Simulation summary

| crystal | space group | system | method | remark | formation energy [eV per atom] |
|---|---|---|---|---|---|
| BeCdGe2P4 | I-4, tetragonal | - | TM | - | -0.1 |
| WAu2 | P6/mmm, hexagonal | - | DFT (PBEsol) | - | 0.5 |
| ZrTi5AlAs2 | Amm2 | - | r2SCAN+SOC | doubtful: it includes the strain energy of another functional's geometry | -0.7 |
| InSbCl6 | C2/m, monoclinic | - | PET-MAD-S 1.6 (machine-learned potential) | - | -1.1 |
| Zr8V | I4/mmm, tetragonal | - | HSE06 hybrid DFT | not the ground state; doubtful | 0.2 |
| Fe2Si8As3P5 | P1, triclinic | P1 ordered phase, 42% dissimilar pairs | HSE06 hybrid DFT | - | -0.2 |
| Mo3WS8 | Imm2 | - | r2SCAN+D3(BJ) | - | -1.1 |
| Au5Ag4Bi | P3m1, trigonal | - | r2SCAN meta-GGA | - | 0.1 |